Calculated properties

PET-OMAD-S (machine-learned potential) predicts that Ta4Al3 (space group I4/mmm) has a lowest ω_opt(Γ) (< 0 if imaginary) of 66.18 cm^-1.
PET-OMat-S (machine-learned potential) predicts that In2SnGeSe4 (space group P2/m) has a lowest ω_opt(Γ) (< 0 if imaginary) of 32.67 cm^-1.
rVV10 gives C10H12N2 (space group Cc) a lowest ω_opt(Γ) (< 0 if imaginary) of 32.06 cm^-1.
PET-MAD-S 1.6 (machine-learned potential) predicts that Sr2ZnH6 (space group I4/mmm) has a lowest ω_opt(Γ) (< 0 if imaginary) of -318.4 cm^-1.
PBEsol predicts that PbHg2Te3 (space group P-3m1) has a lowest ω_opt(Γ) (< 0 if imaginary) of 22.58 cm^-1.
SevenNet-l3i5 (machine-learned potential) predicts that Ag2AlBO4 (space group I-4) has a lowest ω_opt(Γ) (< 0 if imaginary) of 75.63 cm^-1.
MACE-MPA-0 (machine-learned potential) gives AlPb2NbO6 (space group Amm2) a lowest ω_opt(Γ) (< 0 if imaginary) of 38.49 cm^-1.
MACE-MPA-0 (machine-learned potential) predicts that MgCd2Sc6Pb3 (space group C2/m) has a lowest ω_opt(Γ) (< 0 if imaginary) of 49.79 cm^-1.
MEAM (force field) predicts that FeCo7 (space group Pmmm) has a lowest ω_opt(Γ) (< 0 if imaginary) of 101.2 cm^-1.
PET-OMat-S (machine-learned potential) gives MoAl2SbO8 (space group Cmmm) (remark: not the ground state) a lowest ω_opt(Γ) (< 0 if imaginary) of 149.1 cm^-1.
MACE-MPA-0 (machine-learned potential) gives TaNbRu2Cu4 (space group Pmm2) a lowest ω_opt(Γ) (< 0 if imaginary) of 90.77 cm^-1.
MACE-MPA-0 (machine-learned potential) gives VCr4Mo2 (space group R-3m) a lowest ω_opt(Γ) (< 0 if imaginary) of 173.2 cm^-1.
PET-MAD-S 1.6 (machine-learned potential) gives La2Zn2Cu (space group C2/m) (remark: doubtful: it relaxed to a cell whose proportions differ from the given one's by over 8%) a lowest ω_opt(Γ) (< 0 if imaginary) of 40.06 cm^-1.
PET-OMAD-S (machine-learned potential) gives YSc2Al2N5 (space group R3m) a lowest ω_opt(Γ) (< 0 if imaginary) of 100.3 cm^-1.
vdW-DF2 predicts that LaCuCdAs2 (space group P3m1) has a lowest ω_opt(Γ) (< 0 if imaginary) of 50.34 cm^-1.
MACE-MPA-0 (machine-learned potential) gives Y2SeO6 (space group I-42m) a lowest ω_opt(Γ) (< 0 if imaginary) of 51.89 cm^-1.